DFT results

Formula, Space group, System, Theory, Result
NbRh, Pmma, "(100) surface, 13.6 Å thick", r²SCAN, density of states within about 0.2 eV of the Fermi energy 0.691 states/eV per atom
LiNbO3-type O3PbZn, -, "neutral missing Pb atom, 40-atom host supercell", r²SCAN, total magnetization of the cell 4 μB; largest on-site spin moment 0.654 μB